hexagonal WC(10-10)/tetragonal Ti₅Si₄(100) by r2SCAN+rVV10 → W_sep 4.30 J/m², shortest nearest-neighbour distance across the interface 1.82 angstrom, Φ(WC) − Φ(Ti₅Si₄) 1.69 eV